Simulation summary

optB88-vdW//r²SCAN+rVV10 predicts that the reaction ZrCl4 → ZrCl3* + Cl* at a full inhibitor layer of aniline (bound by aniline → C6H6N* + ½ H2; 4.5 per nm²) on bare (100) face of TiN (1.78 nm² supercell) (remark: not checked against measurements; other bonds change too; the inhibitors move aside, over an unknown barrier) has an E(adsorbed products) − E(separated reactants) of 0.09 eV. transition-state theory on optB88-vdW//r²SCAN+rVV10 predicts that the reaction N-H* + HfCl4 → N-HfCl3* + HCl on monoclinic HfO$_2$(001) (aminated, bridging NH$_2$: 3.8 nm⁻², bridging OH: 3.8 nm⁻²) (1.06 nm² supercell, gas pressure 10 Pa) (remark: r2SCAN+rVV10 missed its lab check on sticking probabilities; the slab has a lower form; with estimated vibrations) has a log₁₀ of the net reaction rate per surface site (s⁻¹) at 150 °C, side reactions ignored of -3.6, a log₁₀ of the net reaction rate per surface site (s⁻¹) at 250 °C, side reactions ignored of -0.5, a log₁₀ of the net reaction rate per surface site (s⁻¹) at 350 °C, side reactions ignored of 1.6 and a log₁₀ of the net reaction rate per surface site (s⁻¹) at 450 °C, side reactions ignored of 3.0. RPBE//r²SCAN+rVV10 gives the reaction Hf(NMe2)4 → Hf(NMe2)3* + NMe2* (Hf(NMe2)4 = tetrakis(dimethylamido)hafnium) on 1 ML H(fcc)/Ru(0001) (1.01 nm² supercell) (remark: r2SCAN+rVV10 missed its lab check on barriers; from a constrained structure, not a true saddle) an activation energy E$_a$ referenced to the adsorbed state of 1.25 eV and a transition-state energy referenced to the reactants at infinite separation of 2.56 eV. transition-state theory on rev-vdW-DF2//r²SCAN+rVV10 gives the reaction HfCl4 → HfCl3* + Cl* at a full inhibitor layer of FC6H4NH2 (bound by FC6H4NH2 → C6H5NF* + ½ H2; 2.7 per nm²), less one molecule per cell, on clean W(110) surface (1.48 nm² supercell, gas pressure 10 Pa) (remark: not checked against measurements; from a constrained structure, not a true saddle; with estimated vibrations) a lg(k$_{rev}$/s⁻¹), T = 250 °C of 12.6 and a lg of the reactive collision probability at the surface at 250 °C of 0.0. transition-state theory on optB88-vdW//r²SCAN+rVV10 gives the reaction O-H* + Cu(hfac)2 → O-Cu(hfac)* + Hhfac (Cu(hfac)2 = bis(hexafluoroacetylacetonato)copper) at a full inhibitor layer of (dimethylamino)trimethylsilane (bound by SiMe3(NMe2) + H* → SiC3H9* + C2H7N; 2.8 per nm²), less one molecule per cell, on amorphous SiO$_2$ with 4.1×10¹⁴ OH/cm² (1.45 nm² supercell, gas pressure 10 Pa) (remark: not checked against measurements; an unconfirmed saddle; one patch of a glass that a learned potential made; the slab has a lower form; with estimated vibrations) a log₁₀ of the net reaction rate per surface site (s⁻¹) at 150 °C, side reactions ignored of -3.6, a log₁₀ of the net reaction rate per surface site (s⁻¹) at 250 °C, side reactions ignored of -2.6 and a log₁₀ of the net reaction rate per surface site (s⁻¹) at 350 °C, side reactions ignored of -2.4.